Calculated properties

Formula; Symmetry; Functional; Result
rhombohedral AmCsSe2; R-3m; r²SCAN+rVV10; electronic density of states N(E_F) with SO coupling 0.69 per eV per atom
hexagonal Sn2Ga3IrY3; P-62m; r2SCAN meta-GGA; "average net Bader charge per Y atom 1.60 e; average net Bader charge per Ir atom -1.73 e; average net Bader charge per Ga atom -0.04 e; average net Bader charge per Sn atom -1.48 e"
hexagonal Cu2TiP2; P63/mmc; r2SCAN meta-GGA; E_form -0.5 eV atom⁻¹
tetragonal Zn2GeSiN4; I-42m; r²SCAN shifted to the HSE06 gap; "E_onset (direct absorption, α = 1/μm) 3.31 eV; calculated absorption threshold measured from the band-gap energy 0.09 eV; E_onset (direct absorption, α = 10/μm) 4.92 eV; α at 589 nm (direct transitions only) 0.00 per μm; maximum theoretical PV efficiency for a 0.5-micrometer-thick absorber (direct absorption only) 2.0 %"
triclinic C15H15FN4O4; P-1; r²SCAN+rVV10 shifted to the HSE06 gap; "long-wavelength refractive index 1.74; ε_∞ 3.01; refractive index n (λ = 589 nm) 1.78; birefringence Δn at long wavelengths 0.393; birefringence at a wavelength of 589 nm 0.447; Abbe number V_d 23"
MgPt6Zn; P4/mmm; r2SCAN meta-GGA; "EFG V_zz (Mg) 0.00 ×10²¹ V/m²; EFG V_zz (Zn) 0.00 ×10²¹ V/m²"
orthorhombic IrRhHf2; Cmcm; r2SCAN meta-GGA; calculated E_g 0.0 eV
perovskite NaSbO3; Pnma; r2SCAN meta-GGA; energy separation ΔE to the next valence band 0.00 eV
monoclinic CoCsS2; C2/m; r²SCAN+rVV10; conduction-band effective mass 3.20 m_0
orthorhombic Rb2SeS2; Cmc21; r²SCAN+rVV10 shifted to the HSE06 gap; "calculated absorption threshold measured from the band-gap energy 0.08 eV; E_onset (direct absorption, α = 10/μm) 3.06 eV; α at 589 nm (direct transitions only) 0.57 per μm; maximum theoretical PV efficiency for a 0.5-micrometer-thick absorber (direct absorption only) 18.4 %"
tetragonal Bi3SnAu4Ba2; P-4m2; r²SCAN+rVV10; "per-atom electron population of the occupied Sn(5p) states 3.0; mean energy of the filled tin 5p states measured from the Fermi level -2.83 eV; per-atom electron population of the occupied Bi(6s) states 1.9; mean energy of the filled bismuth 6s states measured from the Fermi level -11.21 eV; per-atom electron population of the occupied Bi(6p) states 3.8; mean energy of the filled bismuth 6p states measured from the Fermi level -3.12 eV"
tetragonal ZnPt4Nb5; P4/mmm; r2SCAN meta-GGA; "Nb 4d partial density of states at the Fermi level per eV per Nb atom 0.70; Pt 5d partial density of states at the Fermi level per eV per Pt atom 0.30; Zn 3d partial density of states at the Fermi level per eV per Zn atom 0.021"
monoclinic CaSiN2; P21/c; r2SCAN meta-GGA; "electron effective mass at 3° from the normal to the bc plane 0.91 m_0; electron effective mass at 3° from the c axis 1.1 m_0; effective electron mass in the b direction 1.3 m_0"
rhombohedral RhBa8As3I4; R-3m; r²SCAN+rVV10; E_form -1.6 eV atom⁻¹
trigonal SnMg2Cl6; P-31m; r²SCAN+rVV10; "formation energy relative to the convex hull 28 meV atom⁻¹; cohesive energy of the solid 3.53 eV atom⁻¹; ρ 2.89 g/cm³; ΔH_f (incl. SOC) -1.861 eV atom⁻¹"
hexagonal Al3FeY3Ge2; P-62m; r2SCAN meta-GGA; "stiffness coefficient c11 159 GPa; stiffness coefficient c12 41.4 GPa; stiffness coefficient c13 55.9 GPa; stiffness coefficient c33 193 GPa; stiffness coefficient c44 95.3 GPa"
tetragonal AcLa2O4Br; P4/mmm; r2SCAN meta-GGA; "mean Bader basin volume V_Bader of La 22.2 Å^3; mean Bader basin volume V_Bader of Ac 20.9 Å^3; mean Bader basin volume V_Bader of O 15.2 Å^3; mean Bader basin volume V_Bader of Br 40.7 Å^3"
hexagonal ZnSc6As2; P-62m; r2SCAN meta-GGA; "shortest Sc–Zn bond length 2.71 angstrom; shortest Sc–As bond length 2.79 angstrom"
tetragonal Ga2Sc2La2O; I4/mmm; r2SCAN meta-GGA; "per-atom electron population of the occupied Ga(4s) states 1.2; mean energy of the filled gallium 4s states measured from the Fermi level -6.03 eV; per-atom electron population of the occupied Ga(4p) states 2.5; mean energy of the filled gallium 4p states measured from the Fermi level -1.37 eV; per-atom electron population of the occupied O(2p) states 4.9; mean energy of the filled oxygen 2p states measured from the Fermi level -6.09 eV"
trigonal UH2P2O6; P-3m1; r²SCAN+rVV10; "mean Bader basin volume V_Bader of U 17.5 Å^3; mean Bader basin volume V_Bader of H 9.9 Å^3; mean Bader basin volume V_Bader of P 3.6 Å^3; mean Bader basin volume V_Bader of O 17.4 Å^3"
orthorhombic PuCuKS3; Cmcm; r2SCAN meta-GGA; "m*_DOS (electrons) 6.6 m_0; effective density of states in the conduction band at 300 K 4.2e+20 cm⁻³; E(next same-spin CB) − E(lowest CB) 0.00 eV; energy offset to the CBM of the other spin channel 1.32 eV; hole eff. mass 2.5 m_0; effective hole mass for density of states calculations 2.5 m_0"
hexagonal InAuTi; P63/mmc; r2SCAN meta-GGA; V/N 19 Å³ per atom
orthorhombic MnK5H8; Cmmm; r2SCAN meta-GGA; "mean Bader basin volume V_Bader of K 23.2 Å^3; mean Bader basin volume V_Bader of Mn 12.5 Å^3; mean Bader basin volume V_Bader of H 15.0 Å^3"
gamma-BaP2O6; -; r2SCAN meta-GGA; "average net Bader charge per Ba atom 1.73 e; average net Bader charge per P atom 3.86 e; average net Bader charge per O atom -1.58 e"